Relaxed structures from a DFT study of adsorbed atomic O on the (110) surface of RuAl (Pm-3m); unreconstructed, with the step along [1-11], on the vicinal (5 4 -1) surface with terraces 10.9 Å wide, one O per 10.3 Å of step

They can include metastable forms, forms that only their symmetry keeps from distorting, and reference structures, such as a clean host or a free molecule. Many lattices were held, and may come from another functional.

A slab (46 Al, 1 O and 46 Ru atoms), relaxed in PBEsol with the first 44 atoms held:
93
Lattice="10.3147 0 0 0 11.1412 0 0 0 24.1" pbc="T T F"
Al 0.86 7.162 5.496
Ru 3.438 7.162 5.496
Al 6.017 7.162 5.496
Ru 8.596 7.162 5.496
Ru 1.719 9.55 5.955
Al 4.298 9.55 5.955
Ru 6.876 9.55 5.955
Al 9.455 9.55 5.955
Ru 0 0.796 6.415
Al 2.579 0.796 6.415
Ru 5.157 0.796 6.415
Al 7.736 0.796 6.415
Al 0.86 3.183 6.874
Ru 3.438 3.183 6.874
Al 6.017 3.183 6.874
Ru 8.596 3.183 6.874
Ru 1.719 5.571 7.334
Al 4.298 5.571 7.334
Ru 6.876 5.571 7.334
Al 9.455 5.571 7.334
Ru 0 7.958 7.793
Al 2.579 7.958 7.793
Ru 5.157 7.958 7.793
Al 7.736 7.958 7.793
Al 0.86 10.345 8.253
Ru 3.438 10.345 8.253
Al 6.017 10.345 8.253
Ru 8.596 10.345 8.253
Ru 1.719 1.592 8.712
Al 4.298 1.592 8.712
Ru 6.876 1.592 8.712
Al 9.455 1.592 8.712
Ru 0 3.979 9.172
Al 2.579 3.979 9.172
Ru 5.157 3.979 9.172
Al 7.736 3.979 9.172
Al 0.86 6.366 9.631
Ru 3.438 6.366 9.631
Al 6.017 6.366 9.631
Ru 8.596 6.366 9.631
Ru 1.719 8.754 10.091
Al 4.298 8.754 10.091
Ru 6.876 8.754 10.091
Al 9.455 8.754 10.091
Al 2.575 11.133 10.531
Ru 5.151 11.137 10.54
Al 7.735 11.134 10.532
Ru 10.309 11.14 10.542
Al 0.856 2.386 10.999
Ru 3.443 2.374 10.969
Al 6.024 2.379 10.978
Ru 8.605 2.381 10.984
Ru 1.681 4.78 11.466
Al 4.26 4.785 11.491
Ru 6.843 4.786 11.456
Al 9.421 4.778 11.509
Al 2.561 7.145 11.928
Al 7.719 7.148 11.925
Ru 5.127 7.157 11.923
Ru 10.282 7.163 11.907
Al 0.829 9.535 12.372
Ru 3.405 9.544 12.368
Al 5.986 9.537 12.368
Ru 8.564 9.543 12.377
Ru 1.691 0.771 12.804
Al 4.272 0.776 12.833
Ru 6.855 0.773 12.799
Al 9.434 0.79 12.834
Al 2.601 3.126 13.158
Ru 5.166 3.164 13.234
Al 7.745 3.155 13.182
Ru 0.033 3.196 13.338
Al 0.748 5.615 13.746
Al 5.91 5.595 13.778
Ru 3.3 5.53 13.911
Ru 8.465 5.569 13.898
Al 4.285 7.924 14.224
Al 9.447 7.927 14.224
Ru 1.716 7.971 14.181
Ru 6.873 7.972 14.18
Ru 5.124 10.307 14.635
Ru 10.285 10.305 14.641
Al 2.559 10.359 14.684
Al 7.714 10.363 14.682
Al 0.758 1.502 15.079
Al 5.911 1.516 15.081
Ru 8.5 1.645 15.076
Ru 3.348 1.656 15.088
Ru 7.013 3.858 15.413
Ru 1.974 3.92 15.466
Al 4.514 3.905 15.525
Al 9.535 3.976 15.63
O 0.621 4.271 16.694
